Relaxed structures from a DFT study of these cases:
- bis(ethylcyclopentadienyl)ruthenium adsorbed on a full inhibitor layer of aniline (bound by aniline → C6H6N* + H*; 1.7 per nm²) on bare amorphous HfO2
- the reaction [C6H5N]H* + Ru(EtCp)2 → [C6H5N]Ru(EtCp)* + EtCpH (Ru(EtCp)2 = bis(ethylcyclopentadienyl)ruthenium) at a full inhibitor layer of aniline (bound by aniline → C6H6N* + H*; 1.7 per nm²) on bare amorphous HfO2
- bis(ethylcyclopentadienyl)ruthenium adsorbed on a full inhibitor layer of aniline (bound by aniline → C6H6N* + H*; 1.7 per nm²), less one molecule per cell, on bare amorphous HfO2
- the reaction Ru(EtCp)2 → Ru(EtCp)* + EtCp* (Ru(EtCp)2 = bis(ethylcyclopentadienyl)ruthenium) at a full inhibitor layer of aniline (bound by aniline → C6H6N* + H*; 1.7 per nm²), less one molecule per cell, on bare amorphous HfO2
- the reaction [C6H5N]H* + Ru(EtCp)2 → [C6H5N]Ru(EtCp)* + EtCpH (Ru(EtCp)2 = bis(ethylcyclopentadienyl)ruthenium) at a full inhibitor layer of aniline (bound by aniline → C6H6N* + H*; 1.7 per nm²), less one molecule per cell, on bare amorphous HfO2

They can include metastable forms and reference structures, such as a clean host or a free molecule. Learned potentials proposed many of the starting structures, and made any amorphous part.

A slab (C20H31Hf28NO59Ru), relaxed in r2SCAN+rVV10 with the first 49 atoms held:
140
Lattice="11.0452 0 0 -0.3012 10.8186 0 0 0 30" pbc="T T F"
H 3.936 6.808 6
O 4.147 7.473 6.655
H 0.503 1.544 7.021
H 2.618 3.776 7.005
O 1.034 0.885 7.479
O 1.971 3.436 7.627
H 6.892 8.544 7.691
O 1.544 9.102 7.87
O 9.528 8.735 8.066
Hf 3.057 7.979 8.209
H 4.377 10.627 8.22
O 2.018 6.307 8.3
O 4.565 9.685 8.312
O 6.901 8.257 8.61
Hf -0.088 9.996 8.559
O 10.165 4.413 8.75
Hf 2.333 1.742 8.914
O 4.261 1.958 8.916
Hf 1.026 4.792 8.981
H 6.879 6.044 8.958
O 9.872 0.572 9.287
O 6.962 5.309 9.578
O 7.571 2.533 9.751
Hf 8.725 8.243 9.782
O 1.72 0.124 9.932
Hf 5.617 9.168 10.042
O 1.548 3.061 10.13
Hf 8.717 4.309 10.109
O 3.958 7.954 10.117
Hf 5.618 2.347 10.356
O 9.403 6.454 10.389
O 10.53 9.066 10.431
O 5.564 0.263 10.567
Hf 8.797 1.012 10.78
O 7.66 9.826 10.836
O 0.983 5.385 10.872
O 5.046 4.194 10.951
O 6.887 7.56 10.973
O 9.74 2.813 11.216
Hf 6.206 5.764 11.69
O 1.466 8.172 11.661
Hf 0.733 10.249 11.7
Hf -0.152 6.857 11.828
Hf 0.517 3.438 11.92
O 7.726 4.499 11.956
O 4.279 2.079 12.061
O 6.846 1.814 12.203
Hf 3.387 7.977 12.179
O 5.192 9.052 12.168
O 9.924 0.154 12.289
O 4.142 6.127 12.338
O 0.953 1.476 12.359
O 2.815 10.231 12.543
Hf 5.153 0.299 12.649
O 10.311 5.037 12.609
Hf 7.384 8.718 12.745
Hf 3.943 3.946 12.781
O 9.407 8.06 12.854
O 2.011 4.109 13.162
O 6.763 6.896 13.414
Hf 7.438 3.117 13.637
O 6.672 10.428 13.6
O 5.736 4.437 13.678
O 0.471 9.844 13.711
O 0.504 6.852 13.866
Hf 10.73 1.027 14.005
O 3.09 8.192 14.203
O -0.083 3.085 14.298
O 8.728 1.639 14.381
O 4.47 0.307 14.547
Hf 10.412 5.081 14.586
O 8.408 4.688 14.676
Hf 2.316 10.147 14.713
O 3.751 3.025 14.772
Hf 10.262 8.543 14.781
O 1.535 1.095 15.01
O 7.955 8.656 14.952
O 6.294 2.491 15.193
Hf 7.64 6.529 15.173
Hf 2.028 6.817 15.25
Hf 7.671 10.776 15.275
Hf 1.856 3.12 15.369
O 9.7 10.418 15.412
O 3.636 5.658 15.467
O 9.628 6.756 15.638
O 1.019 5.075 15.723
Hf 5.104 4.363 15.789
O 1.081 8.526 15.885
Hf 5.029 1.257 16.285
O 6.402 5.779 16.413
O 3.084 10.695 16.637
O 6.625 0.172 16.677
H 0.521 0.722 17.333
O 4.821 3.017 17.269
H 2.765 0.021 17.359
N 2.024 2.944 17.403
C -0.022 1.606 17.643
H 4.548 6.528 17.56
H 9.182 0.529 17.84
C 0.678 2.832 17.762
C 9.655 1.507 17.886
H 1.887 6.302 17.911
C 10.924 3.944 18.148
C 8.9 2.622 18.22
H 0.354 4.908 18.241
C 9.557 3.845 18.348
H 7.829 2.546 18.372
C 4.051 6.076 18.404
H 8.994 4.737 18.605
C 2.662 5.98 18.597
H 3.178 9.12 18.609
Ru 3.479 3.845 18.736
H 4.912 9.341 18.802
H 6.649 4.875 18.91
H 6.656 7.371 18.874
H 1.986 0.74 18.965
H 6.079 0.966 19.329
C 3.943 9.551 19.265
C 4.061 0.205 19.418
C 5.022 1.15 19.491
C 4.716 5.485 19.53
C 6.2 5.435 19.735
C 2.729 0.82 19.77
C 6.842 6.821 19.8
C 2.398 5.355 19.857
H 7.923 6.74 19.933
C 4.473 2.41 20.023
C 3.06 2.249 20.137
H 1.433 5.205 20.316
C 3.679 5.079 20.438
H 3.965 7.793 20.541
H 2.276 0.302 20.625
H 6.443 7.41 20.627
C 3.85 8.871 20.637
H 5.095 2.972 20.711
H 6.418 4.881 20.652
H 2.476 2.701 20.932
H 2.882 9.062 21.104
H 4.626 9.248 21.307
H 3.838 4.641 21.415

A slab (C13H21Hf28NO59Ru), relaxed in r2SCAN+rVV10 with the first 49 atoms held:
123
Lattice="11.0452 0 0 -0.3012 10.8186 0 0 0 30" pbc="T T F"
H 3.936 6.808 6
O 4.147 7.473 6.655
H 0.503 1.544 7.021
H 2.618 3.776 7.005
O 1.034 0.885 7.479
O 1.971 3.436 7.627
H 6.892 8.544 7.691
O 1.544 9.102 7.87
O 9.528 8.735 8.066
Hf 3.057 7.979 8.209
H 4.377 10.627 8.22
O 2.018 6.307 8.3
O 4.565 9.685 8.312
O 6.901 8.257 8.61
Hf -0.088 9.996 8.559
O 10.165 4.413 8.75
Hf 2.333 1.742 8.914
O 4.261 1.958 8.916
Hf 1.026 4.792 8.981
H 6.879 6.044 8.958
O 9.872 0.572 9.287
O 6.962 5.309 9.578
O 7.571 2.533 9.751
Hf 8.725 8.243 9.782
O 1.72 0.124 9.932
Hf 5.617 9.168 10.042
O 1.548 3.061 10.13
Hf 8.717 4.309 10.109
O 3.958 7.954 10.117
Hf 5.618 2.347 10.356
O 9.403 6.454 10.389
O 10.53 9.066 10.431
O 5.564 0.263 10.567
Hf 8.797 1.012 10.78
O 7.66 9.826 10.836
O 0.983 5.385 10.872
O 5.046 4.194 10.951
O 6.887 7.56 10.973
O 9.74 2.813 11.216
Hf 6.206 5.764 11.69
O 1.466 8.172 11.661
Hf 0.733 10.249 11.7
Hf -0.152 6.857 11.828
Hf 0.517 3.438 11.92
O 7.726 4.499 11.956
O 4.279 2.079 12.061
O 6.846 1.814 12.203
Hf 3.387 7.977 12.179
O 5.192 9.052 12.168
O 9.915 0.149 12.29
O 4.138 6.126 12.334
O 0.948 1.472 12.356
O 2.806 10.227 12.538
Hf 5.146 0.293 12.639
O 10.314 5.04 12.61
Hf 3.966 3.953 12.783
Hf 7.38 8.716 12.75
O 9.404 8.061 12.851
O 2.024 4.086 13.164
O 6.759 6.897 13.418
Hf 7.429 3.13 13.639
O 6.662 10.425 13.61
O 5.734 4.451 13.686
O 0.468 9.842 13.713
O 0.499 6.862 13.874
Hf 10.712 1.018 13.997
O 3.077 8.199 14.2
O 10.956 3.082 14.259
O 8.717 1.633 14.385
O 4.444 0.28 14.532
Hf 10.413 5.089 14.584
O 8.412 4.69 14.664
Hf 2.299 10.13 14.74
O 3.762 3.033 14.775
Hf 10.256 8.534 14.777
O 1.525 1.091 15.007
O 7.958 8.646 14.954
O 6.298 2.533 15.208
Hf 7.628 6.511 15.181
Hf 1.846 3.103 15.286
Hf 2.039 6.824 15.27
Hf 7.675 10.764 15.284
O 9.703 10.412 15.41
O 3.677 5.739 15.477
O 9.622 6.749 15.642
O 1.057 5.055 15.667
Hf 5.062 4.379 15.88
O 1.088 8.541 15.889
Hf 5.04 1.264 16.207
O 6.429 5.738 16.45
O 6.621 0.185 16.667
O 3.098 10.73 16.697
O 4.73 2.925 17.286
H 2.767 0.116 17.395
N 1.919 2.901 17.365
H 0.46 0.698 17.482
C 10.928 1.597 17.661
C 0.547 2.841 17.664
H 9.092 0.523 17.927
C 9.557 1.504 17.875
C 10.79 3.981 17.916
H 0.23 4.946 17.957
C 8.781 2.642 18.055
C 9.416 3.883 18.08
H 4.713 6.55 18.143
H 7.708 2.564 18.186
H 8.833 4.784 18.242
Ru 3.248 4.02 18.324
H 2.003 6.638 18.35
C 4.105 5.952 18.808
C 2.667 5.97 18.89
H 6.549 4.715 18.991
C 4.605 5.014 19.756
C 2.264 5.04 19.898
H 5.793 2.518 20.002
C 6.045 4.666 19.962
H 1.257 4.85 20.236
C 3.47 4.43 20.4
C 6.265 3.301 20.6
H 6.514 5.441 20.582
H 7.329 3.077 20.677
H 3.51 3.651 21.147
H 5.843 3.26 21.606
